{"formula": "low-density amorphous structure of InGaZnO4 at 5.24 grams per cubic centimetre", "case": "Ga atom (bonded to 4 O; 3.57 Å from the defect) at interstitial H (charge -1; as a hydroxyl; nearest metals Ga at 2.4 Å, Zn at 2.5 Å, Ga at 3.1 Å, Ga at 3.6 Å and Zn at 3.6 Å)", "xc": "r2SCAN", "remark": "not checked against measurements; a learned potential made the glass; it may ionize in a larger cell; metals trap two of the electrons, and in HSE06 such forms are almost never as stable as charge +1; includes a lasting rearrangement of the glass; without the cell's charged background, about 0.2 eV higher per unit of positive charge; with the core hole its sign may differ", "initial-state Ga 1s binding-energy shift (relative to its element's mean in the defect-free film) [eV]": -0.43, "initial-state Ga 1s binding-energy shift (relative to the same atom without the defect) [eV]": -0.16}
{"formula": "gaseous RuOF3", "case": "name: trifluorooxoruthenium", "xc": "r2SCAN-D4//ωB97X-D3(BJ)", "remark": "not checked against measurements; a ground state's spin is unsure", "adiabatic electron affinity [eV]": 3.00, "anion vertical detachment energy [eV]": 3.24}
{"formula": "gas-phase dissociation CoCp(CO)(NH3) → CoCp(CO) + NH3", "xc": "r2SCAN-D4//ωB97X-D3(BJ)", "remark": "not checked against measurements; the double hybrid and the other functionals disagree; a ground state's spin is unsure", "bond dissociation energy at 0 K [eV]": 0.53}
{"formula": "gas-phase reaction BiCl2(OEt) → BiCl2 + OEt", "xc": "PBE0-D3(BJ)", "remark": "not checked against measurements", "bond dissociation enthalpy at 298 K [kJ/mol]": 238.8, "reaction entropy at 298 K and 1 bar [J/(mol K)]": 185}
{"formula": "wz-GaN with a cation-site Y concentration of 25%", "case": "stress-free, one quasi-random Ga36Y12N48 cell", "xc": "r2SCAN+rVV10", "volume per cation site [Å³]": 25.46, "c/a ratio": 1.577, "mean internal parameter u": 0.3863}
{"formula": "gas-phase dissociative ionization e⁻ + SnMe2Br2 → SnMeBr2 + CH3⁺ + 2 e⁻", "xc": "ωB97M-V//ωB97X-D3(BJ)", "remark": "not checked against measurements", "thermochemical threshold energy at 0 K [eV]": 12.60}
{"formula": "gas-phase CFClI2 fragmenting into CFClI and atomic iodine", "xc": "B2GP-PLYP-D3(BJ)//ωB97X-D3(BJ)", "remark": "not checked against measurements", "bond dissociation energy at 0 K [eV]": 1.82}
{"formula": "cation–anion codoped Pca2₁ Hf0.5Zr0.5O2 (V on 6.25% of cation sites, N on 3.12% of anion sites)", "case": "stress-free, one quasi-random Hf15Zr15V2O62N2 cell, uniform polarization reversal with the polar and spacer layers swapping roles", "xc": "r2SCAN+rVV10", "remark": "this method missed its lab check; another path to the same state is lower; real films switch at far lower fields", "intrinsic coercive field from the path's steepest slope (forward) [MV/cm]": 11.8, "intrinsic coercive field from the path's steepest slope (backward) [MV/cm]": 10.4}
{"formula": "the 180° domain wall on (100) in tetragonal BaTiO3", "case": "at -3% biaxial strain across the polar axis", "xc": "LDA on r2SCAN+rVV10 geometries", "remark": "not checked against measurements", "wall energy [mJ/m²]": 36.7}
{"formula": "dimer-reconstructed Si(100)-(2×1) surface with each dimer atom capped by one Br", "case": "etch step (*Si)SiBr3 → *SiBr + SiBr2(g) (SiBr2 leaving; once the site has reacted with 2 HBr), 1.18 nm² cell", "xc": "HSE06-D3(BJ)//r2SCAN+rVV10 with a ωB97M-V cluster correction", "remark": "r2SCAN+rVV10 missed its lab check on desorption; includes the strain of a crowded layer", "reaction energy (to the separated products) [eV]": 0.60, "desorption energy of the gaseous product [eV]": 0.57}
{"formula": "clean (110) surface of molybdenum", "case": "Ga atom (bonded to 3 C, and to 3 Mo of the surface) of intact adsorbed GaMe3, coverage 0.89 per nm²", "xc": "RPBE ΔSCF on r2SCAN+rVV10 geometries", "remark": "not checked against measurements; at best metastable, as a reacted form is lower", "core-level Ga 2p3/2 binding-energy shift (relative to Ga bonded to 3 C in gaseous GaMe3, after adding the adsorbate-free surface's work function) [eV]": -2.43}
{"formula": "alpha-GaN", "case": "complex formed by the nitrogen self-interstitial and the nitrogen self-interstitial, charge +2, Cs symmetry, local vibrational mode: the 2nd highest of 8 found about its light atoms, shared by the defect's N and N", "xc": "RPBE at r2SCAN's lattice", "remark": "the defect has a further local mode, which wasn't calculated", "harmonic wavenumber [cm-1]": 1291}